Crystal	System	Functional	Remark	Single-atom adsorption strength relative to the gas-phase atom (higher = more strongly bound) [eV]
single Ta adatom on monolayer WSe₂	not reacted with the substrate	PBEsol	the same calculation in r2SCAN+rVV10 missed its lab check; rests on an intact structure that is metastable against reacting with the surface	2.36
single Mn adatom on α-cristobalite SiO2(101) with 4.9 single silanols per nm²	not reacted with the substrate	PBEsol	the same calculation in r2SCAN+rVV10 missed its lab check	0.48
isolated Al atom on TiN(111) capped with a complete layer of O on the lattice sites of the next N layer	not reacted with the substrate	PBEsol	the same calculation in r2SCAN+rVV10 missed its lab check; an idealized termination	3.74
one adsorbed molybdenum atom on a dimerized Si(100)-(2×1) surface whose dimer atoms each carry a single chlorine atom	not restricted to non-reactive adsorption	r²SCAN+rVV10	this method missed its lab check; an atom lies within the surface; it reacts with the surface, and a lower structure may well be missing	3.02